Computed values

CrMo (Cmmm), (010) face, 8.5 Å thick layer by optB86b-vdW → work function 4.76 eV
CuNb2 (P4/nmm), (001) face, 9.0 Å thick layer by r²SCAN+SOC → work function 3.58 eV
CdNaRbO2, thin film exposing the (001) face, around 7 Å in thickness, indices relative to the ordered structure's axes, outermost Rb exchanged for Tl by HLE17 → ionization potential 5.30 eV
AuPdPtTi (I-4m2), (100) face, 3.9 Å thick layer by HSE06 hybrid DFT → density of states within about 0.2 eV of the Fermi level 0.715 states/eV per atom
Sn2CdPb3Te6 (Pm), neutral Sn monovacancy (site 1 of 2), 24 atoms per supercell by TM → density of states within about 0.4 eV of the Fermi level 0.294 states/eV per atom
RuTiBa2O6 (P4/mmm), substitutional N impurity at the O site (next to 2 Ru), 1-in-18 replacement by HSE06 hybrid DFT (remark: doubtful: it includes the strain energy of another functional's geometry) → substitution energy 1.80 eV
BiGa3 (P6_3/mmc), (0001) face, 9.2 Å thick layer by r2SCAN meta-GGA → surface energy 0.41 J/m2
Cd2SrK2O4 (C2/m), (010) face, 7.4 Å thick layer by HSE06 hybrid DFT → electron affinity 1.88 eV
Hg2CuBSe4 (I-4), substitutional Al impurity at the B site, 1-in-5 replacement by r²SCAN+D4 → substitution energy -2.14 eV
SnPd5Y (P4/mmm), neutral Pd monovacancy (12-fold site), 28 atoms per supercell by mBEEF → density of states within about 0.4 eV of the Fermi level 0.220 states/eV per atom
CaSrBa2 (P4mm) by DFT (PBEsol) → formation energy 0.02 eV/atom
half-Heusler PbPtHf, (110) face, 6.8 Å thick layer by r2SCAN meta-GGA → theoretical band gap 0.00 eV
VWO4 (Pbcn), (010) face, 11.0 Å thick layer by r2SCAN meta-GGA (remark: not the ground state) → largest spin moment on one atom 2.163 μB
Mg2AuZn3 (R-3m) by DFT (PBEsol) → density of states within about 0.4 eV of the Fermi level 0.244 states/eV per atom
Sn2Fe3Mn3 (Pm) by OFR2 → magnetic moment 1.45 μB/atom
alpha-PbO2-type GeO2, substitutional Ru impurity at the Ge site, 1-in-8 replacement by MGGAC → net spin moment of the cell 2.001 μB, largest spin moment on one atom 1.546 μB